First-principles data

formula	space group	case	theory	result
CaNiGe$_2$	Cmcm	-	r2SCAN	modulus of rigidity 43 GPa; Young's modulus 110 GPa
HfSnO$_4$	P2$_1$2$_1$2	-	r2SCAN	atomic volume 12.1 A^3/atom
Ni$_4$SiP$_6$S	R3	-	r2SCAN	atomic volume 13.6 A^3/atom
perovskite CaCoH$_3$	-	-	r2SCAN	formation energy per atom -0.49 eV atom⁻¹
K$_2$Zn$_3$SnP$_4$	Cm	-	HSE06	computed band-gap energy 0.83 eV
Y4CoGa3W4O24	P1	(3-10) surface, no spin	r2SCAN+rVV10	surface energy γ 1.26 J/m²
Zn$_2$TiSnN$_4$	Pmn2$_1$	-	r2SCAN+rVV10	bulk elastic modulus 167 GPa
ZnAl$_4$	I4/m	-	revTPSS	net magnetization 0.00 Bohr magnetons per atom